Hg4S3Se in Pmn21 was studied in DFT-r2SCAN, where its volume equals 27.0 Å³/atom.
tetragonal CuAuIn4 intermetallic in I422, no. 97 was studied in DFT-PBEsol, where its bulk modulus equals 78 GPa.